First-principles data

At the r2SCAN+rVV10 level, HfS2 (P-3m1) (1T polytype, uniaxial tension along [2-1-10], all other stress components relaxed) shows a d(Hf–S) of the most stretched bond at tensile strain ε = 12.5% of 2.632 Å.